Computed values

[DFT (PBE)] tetragonal YLuAl₂O₆ (#121): E_f = -3.3 eV atom⁻¹
[DFT (r2SCAN)] cubic Nb₂CN (#227): E_f = -1.0 eV atom⁻¹